Calculations on a Hf atom (bonded to 5 O at 1.98 to 2.17 Å and 1 F at 2.72 Å; bonded to the added F; 0.9 Å into the amorphous HfO2 from the interface) at an O vacancy with added F (charge +1; 0.9 Å into the amorphous InGaZnO4 from the interface) in a stack of amorphous HfO2 on amorphous InGaZnO4 with PBEsol ΔSCF on HSE06 geometries (remark: atoms' shifts narrowly missed their lab check; one small model of the interface; includes a wider rearrangement of the stack; the frozen core made Hf's shifts 21% too large in test molecules) yield a core-level Hf 4f binding-energy shift (relative to the mean line inside the amorphous HfO2 without the defect) of 0.18 eV, an initial-state part of the Hf 4f shift (relative to the mean line inside the amorphous HfO2 without the defect) of 0.08 eV and a final-state (screening) part of the Hf 4f shift (relative to the mean line inside the amorphous HfO2 without the defect) of 0.10 eV. With PBEsol ΔSCF on HSE06 geometries, we obtain for a Hf atom (bonded to 4 O at 1.94 to 2.23 Å and 1 Hf at 3.23 Å; 1.7 Å from the defect's centre; 1.0 Å into the monoclinic HfO2 from the interface) at an O vacancy (charge 0; 0.8 Å into the monoclinic HfO2 from the interface) in a stack of monoclinic HfO2(001) slab supported on non-crystalline SiO2 (remark: atoms' shifts narrowly missed their lab check; one small model of the interface; the frozen core made Hf's shifts 21% too large in test molecules) a core-level Hf 4f binding-energy shift (relative to the same atom without the defect) of -0.39 eV, an initial-state part of the Hf 4f shift (relative to the same atom without the defect) of 0.00 eV and a final-state (screening) part of the Hf 4f shift (relative to the same atom without the defect) of -0.39 eV. With PBEsol ΔSCF on r2SCAN geometries, we obtain for the Nb_Hf-S_O associate in monoclinic HfO2 (charge +1, on the O site with 3 Hf at 2.04 to 2.14 Å, atom: Hf with 6 O at 2.03 to 2.25 Å and 1 S at 2.57 Å, 2.6 Å from the defect) (remark: such values missed their lab check, which had only other elements; the frozen core may make Hf's shifts 10 to 20% too large) a core-level Hf 4f binding-energy shift (relative to the perfect crystal) of 0.13 eV. With HSE06 ΔSCF, we obtain for a Hf atom (bonded to 6 O at 1.98 to 2.26 Å; 2.6 Å from the defect's centre; 3.0 Å into the amorphous HfO2 from the interface) at interstitial H (charge +1; 0.7 Å into the amorphous HfO2 from the interface) in a stack of amorphous HfO2 on amorphous In3GaZn2O8 (remark: atoms' shifts narrowly missed their lab check; one small model of the interface; the frozen core made Hf's shifts 21% too large in test molecules) a core-level Hf 4f binding-energy shift (relative to the same atom without the defect) of 0.38 eV.